Simulation summary

WNbCr2C3 (space group Cm, no. 8) was studied in DFT (r2SCAN) (remark: doubtful), where its density of states within about 0.4 eV of the Fermi level equals 0.619 states/eV per atom, its spin polarisation near the Fermi level equals 14.48 % and its largest spin moment on one atom equals 1.925 μB.

Within HISS+SOC, a neutral Te vacancy (site 1 of 3) in a sheet of Hf2PtSe3Te3 (27-atom cell) is found to have a computed widest gap near the Fermi level of 1.101 eV and a computed gap between filled and empty levels of 1.101 eV.

Li substituting for Pd (Li_Pd) in LaPd2Al3 (space group P6/mmm, no. 191) (1-in-12 replacement) was studied in DFT (r2SCAN), where its substitution energy equals 1.3 eV.

A neutral missing Ba atom (v_Ba) (9-fold site) in Ba6Au2Al (space group Fmmm, no. 69) (27 atoms per supercell) was studied in r²SCAN+SOC, where its density of states within about 0.4 eV of the Fermi level equals 0.863 states/eV per atom.